## SrRuGe3 (P63/mmc), neutral Sr-site vacancy (V_Sr), 30-atom cell
r2SCAN+SOC results
electronic density of states near the Fermi level (within about 0.4 eV): 0.433 states/eV per atom

## Ni2B (Pnma)
EV93 results
electronic density of states near the Fermi level (within about 0.4 eV): 0.614 states/eV per atom

## B2 NiAl (Pm-3m), Pt at the Al position (Pt_Al), 1 in 16
DFT-LDA results
electronic density of states near the Fermi level (within about 0.4 eV): 0.440 states/eV per atom

## Sr2Pt4PdGa3 (P-4m2), neutral Sr vacancy, 30-atom cell
HSEsol results
electronic density of states near the Fermi level (within about 0.4 eV): 0.306 states/eV per atom